Compound & Symmetry & System & Functional & Remark & Result \\
\hline
VPO$_3$ & R3m, rhombohedral & - & DFT (PBEsol) & not the ground state & largest spin moment on one atom 1.677 μB \\
TiZrN$_2$ & P4/mmm, tetragonal & ε_[001] = -1.5%, uniaxial & DFT-LDA & - & density of states within about 0.2 eV of the Fermi level 0.390 states/eV per atom; mean Fermi velocity 7.758 10⁵ m/s \\